r2SCAN+rVV10 gives a surface O atom (bonded to 2 Hf, and to Mo of the adsorbate; 0.3 Å below the adsorbate-free surface's top heavy atom) beside intact adsorbed MoF6 on surface-fluorinated monoclinic HfO2(001) bearing 7.6 bridging fluorine atoms per square nanometer (adsorbate coverage of 0.95 per nm²) (remark: one of several forms of this termination; the surface is metastable, as it has a lower form; partly dissociated, with a bond stretched by over 18%; at best metastable, as a reacted form is lower) a shortest O–Hf bond length of 2.13 angstrom, a longest O–Hf bond length of 2.14 angstrom and an oxygen–molybdenum bond distance to the adsorbate of 1.84 angstrom.